Calculated properties

PBE run on Zr₂TaRuO₈ (Imm2) finished: magnetic moment per atom = 0.08 μ_B/atom
PBEsol run on ZrVS₄ (Pc) finished: magnetic moment per atom = 0.17 μ_B/atom
PBEsol run on CoCuAl₂ (P4/mmm), (1 1 0) slab, 4.0 Å film finished: magnetic moment per atom = 0.15 μ_B/atom
PBE run on Mn₂CoZnF₈ (P2/m) finished: magnetic moment per atom = 1.08 μ_B/atom
LDA run on Ni₂PClBr₂ (Pmm2), 2D slab, 1 layer finished: magnetic moment per atom = 0.18 μ_B/atom
PBE run on trirutile iron(III) tellurate (remark: not the ground state) finished: magnetic moment per atom = 0.66 μ_B/atom
rSCAN run on LiCo₃Fe₃Si₄ (R3m) finished: magnetic moment per atom = 0.57 μ_B/atom
PBE run on CrMnSe₂ (P3̄m1), (101̄0) slab, 13.2 Å film (remark: not the ground state) finished: magnetic moment per atom = 1.94 μ_B/atom